Simulation summary

compound; space group; case; functional; result
manganese cobalt nickel boride (MnCoNi₂B₄); #6; -; DFT (PBEsol); "density 7.349 g/cm3; mean nearest-neighbour distance 1.945 Å; lattice constant a 3.936 Å; b 2.977 Å; c-axis lattice parameter 5.293 Å; β angle of the conventional unit cell 90.90 °"
SrCu2GeSb2; P-3m1; +1% biaxial strain in the (0001) plane; r2SCAN+SOC; average volume per atom 22.9 Å³/atom
Sc₆HfZr intermetallic; #25; -; DFT (PBEsol); average volume per atom 22.9 Å³/atom
Zr3TiC2Sn2; P3m1; -; PET-MAD-S 1.6 (machine-learned potential); average volume per atom 17.3 Å³/atom